r2SCAN predicts that NpPuS3 (space group Pnma, no. 62) has a formation energy of -2.17 eV/atom.
r²SCAN+rVV10 gives In2SnTe (space group I-42d, no. 122) a formation energy of -0.20 eV/atom.
r2SCAN gives CaIrInSn (space group C2/m, no. 12) a formation energy of -0.60 eV/atom.
r2SCAN gives LaPt7Sb2P2 (space group I4/mmm, no. 139) a formation energy of -0.65 eV/atom.
r²SCAN+rVV10 predicts that PbS (lead(II) sulfide) (space group P6_3/mmc, no. 194) has a formation energy of -0.60 eV/atom. In the lab, PbS (Fm-3m) shows a formation enthalpy of -100.4 kJ/mol, or -0.5203 eV/atom (298 K).
r2SCAN gives CaMgCu4 (space group F-43m, no. 216) a formation energy of -0.12 eV/atom.
r²SCAN+U predicts that RbBiMnF6 (space group P312, no. 149) has a formation energy of -2.77 eV/atom.
r2SCAN predicts that La4TaN5 (space group I4, no. 79) has a formation energy of -1.50 eV/atom.